Simulation summary

1. CaHgCl4 (space group P-1): r2SCAN+rVV10 highest vibration at Γ, without the longitudinal shift 285 cm⁻¹, strongest Raman line between 120 and 400 cm⁻¹ 239 cm⁻¹, scattering efficiency of the strongest Raman line between 120 and 400 cm⁻¹ 471.1 10⁻⁹ per cm and steradian, scattering efficiency of all the Raman lines between 120 and 400 cm⁻¹, longitudinal ones aside 681.6 10⁻⁹ per cm and steradian, share of the strongest Raman line between 120 and 400 cm⁻¹ in the area of all above 50 cm⁻¹, longitudinal ones aside 51 %
2. LiMgP (lithium magnesium phosphide) (space group P4/nmm): r²SCAN density 1.82 g/cm³, energy above competing phases 151 meV/atom, cohesive energy 2.98 eV/atom
3. scandium chloride (space group R-3): rev-vdW-DF2 density 2.45 g/cm³, energy above competing phases -368 meV/atom; vs experiment: density 2.39 g/cm³ (D0_5 type)
4. lanthanum diiodide (space group I4/mmm): r2SCAN+rVV10, from the Fermi surface mean plasma frequency 2.46 eV
5. strontium tungstate (space group P4/nbm): r²SCAN computed band gap 4.29 eV
6. Mg<sub>3</sub>HfPd<sub>4</sub> intermetallic (space group Im-3m): GGA-PBEsol volume 16.2 Å³/atom
7. PbAg<sub>2</sub>SiS<sub>4</sub> (space group Ama2): HSE06 with spin-orbit coupling band gap with spin-orbit coupling in HSE06 1.79 eV, spin splitting at the valence edge in HSE06 8 meV, Rashba coefficient of the valence edge in HSE06 0.20 eV Å, share of the valence edge's spins on one axis in HSE06 100 %, overall share of the valence edge's spins on one axis in HSE06 100 %, spin splitting at the conduction edge in HSE06 42 meV; vs experiment: PbAg2SiS4 (orthorhombic): band gap 1.87 eV
8. HfS3 (space group P21/m): derived from a calculation of effective masses (r2SCAN on HSE06+D3's structure, without spin-orbit coupling) electron mass in the lightest direction within the layers in r2SCAN 0.28 mₑ, ratio of the heaviest to the lightest electron mass within the layers in r2SCAN 3.9
9. copper(I) iodide (space group Cmcm): r2SCAN+rVV10 mean electron mass 0.27 m_e; vs experiment: CuI (F-43m): electron mass 0.33 m_e (weighted average over directions)
10. Ca<sub>2</sub>SBr<sub>2</sub> (space group R-3m): a fit to the RPA's screening (on r2SCAN's bands) inverse range of the screening 1.24 Å⁻¹
11. CsCl-type TlI (space group Pm-3m): PBEsol, with HSE06's band energies momentum relaxation time of holes 9 fs, hole mobility from full matrix elements, along the best axis 39 cm²/(V s), holes' density-of-states mass on HSE06's bands 0.75 mₑ, size of the Seebeck coefficient with 10¹⁸ holes per cm³, by that model 450 μV/K, weighted hole mobility, the mobility times the density-of-states mass to the power 3/2 25 cm²/(V s), acoustic phonons' share of the holes' resistance 0.0 %
12. Sr<sub>2</sub>PdH<sub>6</sub> (strontium palladium hydride) (space group Fmmm): r²SCAN density 4.14 g/cm³, energy above competing phases 50 meV/atom, cohesive energy 2.94 eV/atom
13. BiBeH<sub>2</sub>BO<sub>5</sub> (space group Cc): r2SCAN+rVV10 density 5.56 g/cm³, energy above competing phases 36 meV/atom, cohesive energy 5.08 eV/atom
14. MoNbO<sub>5</sub>Cl (space group Cm): r2SCAN+rVV10 volume 14.6 Å³/atom
15. HfCuNaSeS<sub>2</sub> (space group Cmcm): r2SCAN, averaged at 300 K mean hole mass 0.55 mₑ
16. SnAgSeI (space group P3m1): r²SCAN net moment 0.00 μB/atom